Calculated properties

At the r2SCAN meta-GGA level, interstitial F at the Σ5 (310)[001] symmetric tilt grain boundary in CsCl-type NiAl (most stable interstitial site, one solute atom per 0.78 nm²) (remark: not checked against measurements) shows a segregation energy from an interstitial site in bulk NiAl (negative if bound) of -2.26 eV.